Calculated properties

Task: estimate the harmonic transition-state theory on RPBE//rev-vdW-DF2 result for the reaction C2H4* → CH2CH* + H* on Co/Si-terminated CoSi(100).
Answer: log10 of the rate constant of the forward reaction in s⁻¹ at 200 °C 0.4, log10 of the rate constant of the forward reaction in s⁻¹ at 300 °C 2.4, log10 of the rate constant of the forward reaction in s⁻¹ at 400 °C 3.8, log₁₀(k_−1/s⁻¹), reverse step, per site with θ = 1 for each reacting adsorbate, T = 300 °C 4.7 and log10 of the reactive sticking coefficient at 300 °C -8.4

Task: estimate the B2GP-PLYP-D3(BJ)//ωB97X-D3(BJ) result for the gas-phase ion-pair formation e⁻ + IrCp(PMe3) → Ir(PMe3)⁺ + Cp⁻ + e⁻ (remark: not checked against measurements).
Answer: thermodynamic threshold energy at 0 K 8.14 eV

Q: What does rev-vdW-DF2 give for the band of the Si-Si stretch of SiH2 bonded to Si (one mode per cell) at the reacting site after the step Si2H6(g) → Si2H5* + H* (at the two atoms of one dimer (bare Si and bare Si)) on clean Si0.75Ge0.25(001)-2×1 (2.4 nm² per periodic cell) (remark: the product may have lower forms)?
A: The vibrational frequency in the harmonic approximation is 393 1/cm.

Task: estimate the r2SCAN meta-GGA result for Si substituting for Mo at the coincidence interface of tetragonal MoSi2(110) with Ti(0001) (one antisite defect in every 0.71 nm², 4:9 surface cells coincident, 0.1° twist, Ti lattice strained by 2.8% and 2.5%) (remark: this method missed its lab check; an idealized interface, with no sites tried inside the Ti; a lower, rearranged form isn't counted; the conductor would break within itself first).
Answer: per-antisite change in W_sep, Rice–Wang, antisite on the Ti fracture surface (embrittling if negative) 0.29 eV and change in the work of separation per area (antisite atom on the Ti fracture surface) 0.07 J/m²

Task: estimate the LAK on r2SCAN geometries result for an O atom (bonded to 1 In, 1 Ga and 2 Zn; 2.47 Å from the defect) at interstitial H (charge -1; as a hydroxyl; nearest metals In at 2.5 Å, Zn at 2.6 Å, In at 2.6 Å, Ga at 2.8 Å and Zn at 2.8 Å) in amorphous InGaZnO4 generated with a cooling rate of 3 K/ps (remark: such values missed their lab check; a learned potential made the glass; it may ionize in a larger cell; metals trap two of the electrons, and in HSE06 such forms are almost never as stable as charge +1).
Answer: C_Q(¹⁷O) 3.11 MHz

Task: estimate the ωB97X-D3(BJ) result for the product-side complex on the gas-phase ligand-exchange pathway from TaCl5 + Zn(C2H5)2 to Ta(C2H5)Cl4 + Zn(C2H5)Cl (multiplicity = 1).
Answer: ΔS(298 K, 1 bar) relative to separated reactants -168.0 J/(mol K), Cl···Zn separation in the shorter of the additional bonds joining the reactants 2.42 Å, Mayer BO (Cl-Zn, shorter additional reactant–reactant bond) 0.40, d(Cl–Zn) of the longer extra bond linking the two reactants 2.47 Å, Mayer BO (Cl-Zn, longer additional reactant–reactant bond) 0.34 and Hirshfeld charge of the first reactant fragment -0.10 e

Task: estimate the r2SCAN meta-GGA result for polar orthorhombic HfO2 (space group 29) with cation-site Cd at 6.25% and compensating O vacancies on 3.12% of the O sublattice (at zero stress, single quasirandom Hf30Cd2O62 supercell without domain walls, tensor axes: 1 long axis, 3 along P (P = 0 in fluorite)) (remark: not checked against measurements).
Answer: elastic constant C44 85 GPa, elastic constant C55 79 GPa and elastic constant C66 113 GPa

Q: What does LAK on r2SCAN geometries give for an O atom (bonded to 2 Ga and 1 Zn; 3.07 Å from the defect) (the higher in coupling of 2 such) at an O vacancy holding one H (charge +1; as H on metal; the missing O was bonded to 1 In and 2 Ga; nearest metals Ga at 1.8 Å, In at 2.2 Å, Ga at 2.9 Å, Ga at 3.4 Å and Ga at 3.6 Å) in amorphous multicomponent oxide with In, Ga and Zn cations in a mole ratio of 2:3:1 (remark: such values missed their lab check; a learned potential made the glass; includes a lasting rearrangement of the glass)?
A: The C_Q(¹⁷O) is 5.43 MHz.

Task: estimate the r2SCAN meta-GGA result for the Ni atom at the [1-100]-axis symmetric tilt grain boundary on the (11-21) plane of hcp Ru (solute coverage of one atom per 0.84 nm²) (remark: only its sign was checked against measurements; the host has moments that may be an artifact).
Answer: Rice-Wang change in work of separation per solute atom, solute at its most stable site on either fracture surface (negative if embrittling) -0.44 eV and change in work of separation per area, solute in the most favourable surface site on either side of the fracture -0.08 J/m²

Q: What does DFT-LDA give for a 4-layer stack of BN in Ab Bc Cb Ac stacking (sites lettered from the bottom, anions in capitals) (remark: not checked against measurements; the LDA lacks long-range dispersion)?
A: The interlayer adhesion energy per interface is 10.17 meV Å⁻².

Q: What does ωB97M-V/C-PCM//B3LYP-D4 give for the aqueous cleavage of the Ti-N bond of Ti(NH2)3-NHTi(NH2)3 (a cluster model of a nitrogen-rich nitride of Ti) by HF2⁻ (3 further explicit waters, etchant at 1 mol/L, a path on which the metal first binds the new group) (remark: this method missed its lab check; the metal has fewer neighbors than in many solids, so may react far more easily than its film; the metal may hold too few waters; ωB97M-V's barriers on metals are below measured ones; forms with a further bridge, which can be much lower, were left out)?
A: The Gibbs energy of activation at 25 °C taken as the largest increase from the reactants or any preceding minimum on or off the reaction path is 31.8 kJ/mol and the log10 of the Eyring rate constant per bond (s⁻¹) at 25 °C and 1 M etchant is 7.2.

Task: estimate the one-shot HSE06 on r2SCAN+rVV10 orbitals and geometries result for an unsupported (111) nanosheet of 2 cation layers taken from the cubic P-43m polymorph of ZrO2 (clean slab) (remark: not checked against measurements; the film left that phase as it relaxed, and what it became depends on the search; the k-mesh can miss a band edge).
Answer: two-surface average ionization energy (IE) 7.89 eV, depth of the conduction band minimum below the vacuum level, averaged over both faces 2.29 eV and calculated band gap Eg (counting any surface states) 5.60 eV

Task: estimate the ωB97M-V//ωB97X-D3(BJ) result for gaseous MoCpMe (name: (cyclopentadienyl)(methyl)molybdenum).
Answer: ΔE_relax (cation, neutral geometry → cation geometry) -0.27 eV and E(anion//anion) − E(anion//neutral) -0.15 eV

Q: What does RPBE//rev-vdW-DF2 give for Al(CH3)Cl2 adsorbed on Al-terminated γ-TiAl(110) (remark: the same calculation in rev-vdW-DF2 missed its lab check)?
A: The Ead (negative = bound) is -0.96 eV and the E_form using solid Al and CH4, HCl and H2 gases as references is -2.38 eV.

Q: What does rev-vdW-DF2 on r2SCAN+rVV10 geometries give for the reaction Si-C + H2O → Si-OH + H-C of one molecule with one Si-C bond in H-free amorphous silicon oxycarbide with 9 at.% C (Si42C10O64 model) (for cleavage of one typical Si–C bond of length 1.87 Å, Si center bound to 2 O and 2 C, departing C bound to 4 Si, angles at C of 101°, 105° and 127° to the bond) (remark: barely checked against measurements; the glass is a bond-switching model; probably about 0.2 eV too low, to judge by coupled cluster on molecules)?
A: The ETS (vs. free gas + empty glass) is 2.27 eV and the reaction barrier measured from the molecule's most stable state beside the bond is 2.10 eV.

Task: estimate the ωB97X-D3(BJ) result for gaseous LaCl2(NHMe)⁺ (doublet, cation of: dichloro(methylamido)lanthanum).
Answer: Hirshfeld charge of the lanthanum atom 1.15 e, Hirshfeld partial charge on each chlorine atom -0.24 e, Hirshfeld charge on the methylamido ligand 0.32 e, spin population (Hirshfeld) of the lanthanum atom 0.03, Hirshfeld spin population on each Cl atom 0.00 and Hirshfeld spin population on the methylamido ligand 0.96

Task: estimate the r2SCAN meta-GGA result for Ni substituting for Al at the Σ3 (111)[1-10] symmetric tilt grain boundary in CsCl-type NiAl (1.76 solute atoms per nm²) (remark: not checked against measurements).
Answer: lowest segregation energy relative to the same kind of site in bulk NiAl (negative if bound) -0.08 eV

Q: What does PBE0-D3(BJ) give for gaseous GeCl3(SH)?
A: The dipole moment is 1.44 D, the HOMO eigenvalue is -8.39 eV, the calculated H-L gap is 6.12 eV, the ZPE is 36.1 kJ/mol, the S° at T = 298 K is 383 J/(mol K) and the harmonic ν̃ of the most intense IR band is 441 1/cm.

Q: What does r2SCAN meta-GGA give for a Zn atom (with a share of the trapped electrons; neighbours O at 2.00, 2.01 and 2.28 Å; nearest metal Zn at 2.59 Å; 1.69 Å from the defect) at an O vacancy (charge 0; the missing O was bonded to 1 In and 3 Zn; nearest metals Zn at 1.7 Å, Zn at 1.9 Å, In at 2.2 Å, Zn at 2.4 Å and Zn at 3.1 Å) in amorphous ternary oxide containing indium and zinc in a mole ratio of 1 to 3 (remark: not checked against measurements; a learned potential made the glass; it may ionize in a larger cell; with the core hole its sign may differ)?
A: The initial-state contribution to the Zn 1s binding energy shift from the average over Zn atoms in the defect-free film is 0.79 eV and the initial-state chemical shift of the Zn 1s XPS binding energy from the same atom's defect-free value is 0.66 eV.

Q: What does optB88-vdW//rev-vdW-DF2 give for iPr-amd adsorbed on Ni-terminated δ-Ni2Si(100) (axes b < a < c) (iPr-amd: N,N'-diisopropylacetamidinate) (remark: the same calculation in rev-vdW-DF2 missed its lab check)?
A: The formation energy taking CH4(g), NH3(g) and H2(g) as reference states is 4.75 eV.

Q: What does r2SCAN ΔSCF give for an O atom (neighbours Ga at 1.92 Å (which has 5 O), In at 2.09 Å (5 O), In at 2.16 Å (6 O), In at 2.47 Å (5 O); 3.69 Å from the defect) at an O vacancy (charge +2; the missing O was bonded to 2 In and 2 Ga; nearest metals In at 2.2 Å, Ga at 2.2 Å, Ga at 2.3 Å, In at 2.4 Å and In at 3.0 Å) in amorphous multicomponent oxide with In, Ga and Zn cations in a mole ratio of 3:2:1 (remark: not checked against measurements; a learned potential made the glass; includes a lasting rearrangement of the glass; without the cell's charged background, about 0.2 eV higher per unit of positive charge)?
A: The O 1s core-level binding energy shift relative to the O average in the defect-free film is -0.34 eV.

Task: estimate the ωB97M-V//ωB97X-D3(BJ) result for the gas-phase dissociation Sr(C5Me5)⁺ → Sr⁺ + C5Me5 (remark: not checked against measurements).
Answer: 0 K dissociation energy 3.64 eV

Q: What does r2SCAN+rVV10 give for a GaS monolayer on a polar CuInP2S6 monolayer (√3×√3 on 1×1 cells, rotated by 30°, the polar layer strained to fit) (remark: not checked against measurements)?
A: The in-plane strain εxx = εyy of the CuInP2S6 layer is 1.77 %, the magnitude of the electrostatic potential step across a lone CuInP2S6 layer on this lattice is 0.494 V and the in-plane strain εxx = εyy of the GaS layer is 0.00 %.

Task: estimate the HSE06 (partly with r2SCAN force constants) + T-matrix and Boltzmann transport result for Ti_C in beta-carborundum (relaxed off-site Ti, interstitial–vacancy-like configuration, defect charge +2, excluding scattering by free electrons and holes) (remark: the same calculation in r2SCAN missed its lab check on dopants that give free carriers; the defect's scattering is probably a little low; may not be converged in the phonon mesh; from a small supercell, whose images affect the defect strongly).
Answer: number density of defects degrading the 300 K lattice thermal conductivity by 10% 2.2e+18 per cm³ and number density of defects degrading the 300 K lattice thermal conductivity by 50% 3.8e+19 per cm³

Q: What does r2SCAN meta-GGA give for B_i in Pt (platinum) (Fm-3m) (most stable position, B coordination: 6 Pt) (remark: run without spin, though r2SCAN would give the crystal moments)?
A: The d_min(B-Pt) is 2.08 Å and the separation of the boron atom from the closest ideal B-neighboring platinum lattice site is 1.97 Å.

Q: What does DFT-LDA give for wurtzite AlN with Gd on 8.33% of the cation sites ((0001) film at -3% biaxial strain, one quasi-random Al44Gd4N48 cell, uniform polarization reversal through the layered hexagonal structure) (remark: not checked against measurements)?
A: The polarization reversal barrier is 639.0 meV per formula unit and the relative energy of the reversed state (initial state = 0, dopants not redistributed) is 0.7 meV per formula unit.

Q: What does B3LYP-D4/C-PCM give for the first transition state in the aqueous cleavage of the Si-N bond of Si(NH2)3-NHCH3 (a cluster model of SiCN) by OH⁻ (3 further explicit waters, etchant at 1 mol/L, associative path; at this point: Si-O forms)?
A: The Si–N distance to the leaving group is 1.777 Å, the magnitude of the imaginary wavenumber is 142 1/cm, the forming Si–O bond distance is 2.531 Å and the angle of the bond being formed to the leaving-group bond is 173 °.

Task: estimate the harmonic transition-state theory on RPBE//rev-vdW-DF2 result for the reaction CH2CHCHCH2* + O* → CH2CHCHCH* + OH* on Rh(111).
Answer: log₁₀(k1/s⁻¹), forward step, per site with θ = 1 for each adsorbed reactant, T = 200 °C -2.2, log₁₀(k1/s⁻¹), forward step, per site with θ = 1 for each adsorbed reactant, T = 300 °C 0.5, log₁₀(k1/s⁻¹), forward step, per site with θ = 1 for each adsorbed reactant, T = 400 °C 2.4 and log₁₀(k_−1/s⁻¹), reverse step, per site with θ = 1 for each reacting adsorbate, T = 300 °C 3.0

Q: What does HSE06 hybrid DFT give for O_i-C_Si in beta-trisilicon tetranitride (P63/m) (charge -1, spin 1/2, about C1 symmetry, nucleus: C with 1 O at 1.22 Å and 2 N at 1.42 to 1.43 Å, part of the defect, 3.2 Å from the atom with the most spin) (remark: this charge is never the stable one)?
A: The ¹³C Fermi contact term a is -0.18 MHz, the dipolar ¹³C hyperfine coupling constant T (A∥ = a_iso + 2T) is 0.44 MHz and the Voronoi spin population of the atom is 0.000 electrons.

Task: estimate the r2SCAN+rVV10//rev-vdW-DF2 result for the loss of one Cl atom from adsorbed SiClF3 to the Ni/Si-terminated NiSi(111) surface, leaving SiF3* and Cl* (remark: not checked against measurements).
Answer: ΔE of reaction with adsorbates at infinite separation -1.44 eV

Q: What does r2SCAN+rVV10 give for a ferroelectric Pca2_1 Hf0.5Zr0.5O2(001) film sandwiched between W(110) electrodes under short-circuit conditions (8 cation planes thick, ordered alloy, bcc W strained to fit the film, abrupt single-domain model, polarization counted from cubic fluorite, with 1/2 H added for each outermost cation at its top interface, polarized toward the top interface, planes counted from the interface that the polarization points away from) (remark: not checked against measurements)?
A: The out-of-plane polar shift between the cation and anion sublattices at cation layer 2 is 0.29 Å, the out-of-plane polar shift between the cation and anion sublattices at cation layer 3 is 0.30 Å, the out-of-plane polar shift between the cation and anion sublattices at cation layer 4 is 0.30 Å, the out-of-plane polar shift between the cation and anion sublattices at cation layer 5 is 0.31 Å, the out-of-plane polar shift between the cation and anion sublattices at cation layer 6 is 0.31 Å and the out-of-plane polar shift between the cation and anion sublattices at cation layer 7 is 0.31 Å.

Q: What does ωB97X-D3(BJ) give for gaseous IrMe3⁻ (doublet, anion of: trimethyliridium)?
A: The distance from the Ir centre to the nearest ligand C atom is 2.003 Å, the longest Ir–C distance from the central atom to a ligand is 2.109 Å, the smallest C–Ir–C bond angle is 94 ° and the widest angle at iridium between two Ir–C bonds is 155 °.